Calculated properties

Ce2CuS4 in P21/m / r²SCAN / plasma frequency 2.38 eV / rms Fermi velocity 2.94 ×10⁵ m/s / resistivity times mean free path 43.8 ×10⁻¹⁶ Ω m² / lowest plasma frequency 0.17 eV / highest plasma frequency 4.10 eV / resistivity times mean free path along best axis 14.8 ×10⁻¹⁶ Ω m²
tetragonal SrAu₆Ge₄ in I4̄2m / r²SCAN / plasma frequency 3.99 eV / rms Fermi velocity 7.07 ×10⁵ m/s / resistivity times mean free path 23.2 ×10⁻¹⁶ Ω m² / lowest plasma frequency 3.80 eV / highest plasma frequency 4.08 eV / resistivity times mean free path along best axis 22.8 ×10⁻¹⁶ Ω m²
monoclinic Au₅Sn₂Sb₂ in C2/m / r2SCAN+rVV10 / plasma frequency 4.71 eV / rms Fermi velocity 7.61 ×10⁵ m/s / resistivity times mean free path 18.0 ×10⁻¹⁶ Ω m² / lowest plasma frequency 3.66 eV / highest plasma frequency 5.20 eV / resistivity times mean free path along best axis 15.3 ×10⁻¹⁶ Ω m²
monoclinic FeRu₃Ir₄ in C2/m / r²SCAN / plasma frequency 5.56 eV / rms Fermi velocity 4.30 ×10⁵ m/s / resistivity times mean free path 7.66 ×10⁻¹⁶ Ω m² / lowest plasma frequency 4.06 eV / highest plasma frequency 7.23 eV / resistivity times mean free path along best axis 5.02 ×10⁻¹⁶ Ω m²
tetragonal Sc₄Ni₅Zn in P4/mmm / r²SCAN / plasma frequency 5.05 eV / rms Fermi velocity 5.11 ×10⁵ m/s / resistivity times mean free path 10.2 ×10⁻¹⁶ Ω m² / lowest plasma frequency 4.28 eV / highest plasma frequency 5.40 eV / resistivity times mean free path along best axis 9.33 ×10⁻¹⁶ Ω m²
tetragonal NdPdSb₂ in P4/nmm / r²SCAN / plasma frequency 3.93 eV / rms Fermi velocity 4.88 ×10⁵ m/s / resistivity times mean free path 17.8 ×10⁻¹⁶ Ω m² / lowest plasma frequency 2.33 eV / highest plasma frequency 4.52 eV / resistivity times mean free path along best axis 13.7 ×10⁻¹⁶ Ω m²
Sc2MnCo5B2 in P4/mbm / r²SCAN / plasma frequency 2.62 eV / rms Fermi velocity 3.11 ×10⁵ m/s / resistivity times mean free path 24.9 ×10⁻¹⁶ Ω m² / lowest plasma frequency 1.54 eV / highest plasma frequency 3.98 eV / resistivity times mean free path along best axis 11.6 ×10⁻¹⁶ Ω m²
tetragonal Hf₂Pd₉Bi in P4/mmm / r²SCAN / plasma frequency 2.43 eV / rms Fermi velocity 3.65 ×10⁵ m/s / resistivity times mean free path 32.8 ×10⁻¹⁶ Ω m² / lowest plasma frequency 1.74 eV / highest plasma frequency 2.71 eV / resistivity times mean free path along best axis 26.5 ×10⁻¹⁶ Ω m²
Y2In3Ga3 in Pmmm / r²SCAN / plasma frequency 6.05 eV / rms Fermi velocity 8.82 ×10⁵ m/s / resistivity times mean free path 12.8 ×10⁻¹⁶ Ω m² / lowest plasma frequency 5.56 eV / highest plasma frequency 6.56 eV / resistivity times mean free path along best axis 11.0 ×10⁻¹⁶ Ω m²
MgPt4CuAl2 in R-3m / r²SCAN / plasma frequency 6.91 eV / rms Fermi velocity 8.06 ×10⁵ m/s / resistivity times mean free path 8.54 ×10⁻¹⁶ Ω m² / lowest plasma frequency 6.47 eV / highest plasma frequency 7.12 eV / resistivity times mean free path along best axis 8.15 ×10⁻¹⁶ Ω m²
tetragonal BaZn₉Al₂ in I4₁/amd / r²SCAN / plasma frequency 4.24 eV / rms Fermi velocity 6.18 ×10⁵ m/s / resistivity times mean free path 18.0 ×10⁻¹⁶ Ω m² / lowest plasma frequency 3.84 eV / highest plasma frequency 4.94 eV / resistivity times mean free path along best axis 14.2 ×10⁻¹⁶ Ω m²
BaZn5 in Cmcm / r²SCAN / plasma frequency 3.88 eV / rms Fermi velocity 5.62 ×10⁵ m/s / resistivity times mean free path 19.8 ×10⁻¹⁶ Ω m² / lowest plasma frequency 3.31 eV / highest plasma frequency 4.48 eV / resistivity times mean free path along best axis 15.4 ×10⁻¹⁶ Ω m²
CuSn2SeS3 in R-3m / r²SCAN / plasma frequency 3.10 eV / rms Fermi velocity 4.54 ×10⁵ m/s / resistivity times mean free path 24.4 ×10⁻¹⁶ Ω m² / lowest plasma frequency 2.81 eV / highest plasma frequency 3.23 eV / resistivity times mean free path along best axis 22.4 ×10⁻¹⁶ Ω m²
orthorhombic Ce₂OsN₃ in Immm / r²SCAN / plasma frequency 3.45 eV / rms Fermi velocity 3.41 ×10⁵ m/s / resistivity times mean free path 15.2 ×10⁻¹⁶ Ω m² / lowest plasma frequency 0.75 eV / highest plasma frequency 5.39 eV / resistivity times mean free path along best axis 6.65 ×10⁻¹⁶ Ω m²
tetragonal Ba₂SrAg₃O₆ in P4/mmm / r²SCAN / plasma frequency 2.68 eV / rms Fermi velocity 3.25 ×10⁵ m/s / resistivity times mean free path 34.6 ×10⁻¹⁶ Ω m² / lowest plasma frequency 0.57 eV / highest plasma frequency 3.26 eV / resistivity times mean free path along best axis 23.5 ×10⁻¹⁶ Ω m²
tetragonal TiAlGe in P4/nmm / r²SCAN / plasma frequency 3.23 eV / rms Fermi velocity 3.66 ×10⁵ m/s / resistivity times mean free path 18.4 ×10⁻¹⁶ Ω m² / lowest plasma frequency 1.97 eV / highest plasma frequency 3.71 eV / resistivity times mean free path along best axis 14.5 ×10⁻¹⁶ Ω m²